Calculated properties

compound; case; theory; remark; result
InGaZnO4 quenched into the amorphous state at 270 K ps⁻¹; "Ga atom (bonded to 4 O; 3.18 Å from the defect) at interstitial H (charge +1; as a hydroxyl; nearest metals Zn at 2.6 Å, Ga at 2.7 Å, In at 2.7 Å, Zn at 2.7 Å and Zn at 2.8 Å)"; HSE06 on r2SCAN geometries; "such values missed their lab check; a learned potential made the glass"; quadrupole coupling C_Q of ⁷¹Ga -7.0 MHz
a-Ga2O3; "Ga atom (bonded to 5 O; 3.71 Å from the defect) at an O vacancy holding one H (charge -1; as H on metal; the missing O was bonded to 3 Ga; nearest metals Ga at 1.7 Å, Ga at 1.8 Å, Ga at 2.5 Å, Ga at 3.0 Å and Ga at 3.7 Å)"; r2SCAN; "such values missed their lab check; a learned potential made the glass; metals trap two of the electrons, and in HSE06 such forms are almost never as stable as charge +1"; "quadrupole coupling C_Q of ⁷¹Ga 10.2 MHz; field-gradient asymmetry η 0.57"